First-principles data

At the r2SCAN+rVV10 level, TeO2 (P-1) (at a temperature of 300 K) shows an upper cut-off frequency enclosing 50% of the integrated spectral thermal conductivity κ(ω) of 36 cm-1 and an upper cut-off frequency enclosing 90% of the integrated spectral thermal conductivity κ(ω) of 151 cm-1.
At the r2SCAN+rVV10 level, ReBr3 (R-3m) (at 300 K) shows an upper cut-off frequency enclosing 50% of the integrated spectral thermal conductivity κ(ω) of 18 cm-1 and an upper cut-off frequency enclosing 90% of the integrated spectral thermal conductivity κ(ω) of 52 cm-1.
At the r2SCAN+U level, trirutile Fe2TeO6 (at a temperature of 300 K) shows an upper cut-off frequency enclosing 50% of the integrated spectral thermal conductivity κ(ω) of 88 cm-1 and an upper cut-off frequency enclosing 90% of the integrated spectral thermal conductivity κ(ω) of 201 cm-1.
According to r2SCAN+rVV10, SrCaMgAsP (Cmc21) (at a temperature of 300 K) has an upper cut-off frequency enclosing 50% of the integrated spectral thermal conductivity κ(ω) of 51 cm-1 and an upper cut-off frequency enclosing 90% of the integrated spectral thermal conductivity κ(ω) of 136 cm-1.